Simulation summary

α-cristobalite SiO2(101) with 4.9 single silanols per nm², surface O atom (bonded to H and Si, and to Y of the adsorbate; donating an H bond to Cl; 0.1 Å above the adsorbate-free surface's top heavy atom) beside the adsorbed product of the step Y-O-H* + HfCl4 → Y-O-HfCl3* + HCl (earlier: YCp3 binds at O-H and loses Cp as CpH, then H2O replaces the grafted group's Cp with OH, releasing CpH (twice)), coverage 0.61 per nm² by r2SCAN+rVV10 (remark: one OH had gained or lost an atom beforehand, which the equation doesn't show; the product may have lower forms) -> O-H bond distance 0.97 Å, O-Si bond distance 1.65 Å, O(surface)-Y(adsorbate) bond distance 2.58 Å, H-to-acceptor separation in the H bond donated to chlorine 2.36 Å
(0001)-oriented α-Al$_2$O$_3$ with its surface hydroxylated to 15.3 bridging OH per nm², surface O atom (bonded to H and 2 Al, and to In of the adsorbate; donating 2 H bonds to O; 0.1 Å above the adsorbate-free surface's top heavy atom) beside intact adsorbed InEt3, coverage 0.73 per nm² by r2SCAN+rVV10 -> O-H bond distance 0.98 Å, shortest O–Al bond length 1.86 Å, longest O-Al bond distance 2.03 Å, O(surface)-In(adsorbate) bond distance 2.34 Å, shortest H···acceptor distance for H-bonds donated to O 2.04 Å
hydroxylated ($\bar{1}$11) surface of monoclinic HfO$_2$ with 2.3 terminal and 2.3 bridging OH groups per nm², surface O atom (bonded to H and Hf, and to Hf of the adsorbate; level with the adsorbate-free surface's top heavy atom) beside intact adsorbed Hf(NMe2)4, coverage 0.76 per nm² by r2SCAN+rVV10 (remark: at best metastable, as a reacted form is lower) -> O-H bond distance 0.96 Å, O-Hf bond distance 2.13 Å, O(surface)-Hf(adsorbate) bond distance 2.14 Å
bare β-Si3N4(0001), O atom (bonded to H and C) of intact adsorbed acetic acid, coverage 0.67 per nm² by r2SCAN+rVV10 (remark: the surface is metastable, as it has a lower form; at best metastable, as a reacted form is lower) -> O-H bond distance 0.97 Å, O-C bond distance 1.38 Å, perpendicular height above the outermost heavy atom of the adsorbate-free substrate 1.5 Å
Si(100)-(2×1):H,OH with one of each on every dimer and all OH along the same edge of the row, surface O atom (bonded to H and Si, and to Ga of the adsorbate; donating an H bond to O; level with the adsorbate-free surface's top heavy atom) beside intact adsorbed GaEt3, coverage 0.85 per nm² by r2SCAN+rVV10 -> O-H bond distance 0.97 Å, O-Si bond distance 1.70 Å, O(surface)-Ga(adsorbate) bond distance 2.16 Å, H-to-acceptor separation in the H bond donated to oxygen 2.14 Å
amorphous InGaZnO$_4$ surface at a coverage of 6.9 OH per nm², surface O atom (bonded to H and Ga, and to In of the adsorbate; donating an H bond to O; 1.9 Å below the adsorbate-free surface's top heavy atom; one of 2 alike) beside intact adsorbed InCl3, coverage 0.86 per nm² by r2SCAN+rVV10 (remark: one small patch, and a learned potential made the glass; the surface is metastable, as it has a lower form; partly dissociated, with a bond stretched by over 18%; a bond of the surface opens) -> O-H bond distance 0.99 Å, O-Ga bond distance 2.27 Å, O(surface)-In(adsorbate) bond distance 2.07 Å, H-to-acceptor separation in the H bond donated to oxygen 1.76 Å
hydroxylated monoclinic ZrO2(-111), with 4.5 bridging OH per nm², surface O atom (bonded to H and Zr; accepting an H bond from O; 0.8 Å above the adsorbate-free surface's top heavy atom) beside intact adsorbed MeOH, coverage 0.75 per nm² by r2SCAN+rVV10 (remark: a bond of the surface opens) -> O-H bond distance 0.96 Å, O-Zr bond distance 2.13 Å, d(H···A) of the H-bond accepted from O 1.45 Å
O(2×1)/Mo(110) with threefold-hollow adsorption at θ_O = 0.5, O atom (bonded to H and S; donating an H bond to O) of intact adsorbed MeSO3H, coverage 0.89 per nm² by r2SCAN+rVV10 (remark: at best metastable, as a reacted form is lower) -> O-H bond distance 1.04 Å, O-S bond distance 1.54 Å, H-to-acceptor separation in the H bond donated to oxygen 1.48 Å, perpendicular height above the outermost heavy atom of the adsorbate-free substrate 2.4 Å
buckled-dimer Si$_{0.5}$Ge$_{0.5}$(100)p(2×2) surface without adsorbates, O atom (bonded to H and C) of intact adsorbed acetic acid, coverage 0.82 per nm² by r2SCAN+rVV10 (remark: one random arrangement of the alloy) -> O-H bond distance 1.03 Å, O-C bond distance 1.29 Å, perpendicular height above the outermost heavy atom of the adsorbate-free substrate 2.5 Å